compound  space group  method  atomic volume [Å³/atom]
ScInGa₂O₆  P3̄m1  DFT (PBE)  11.8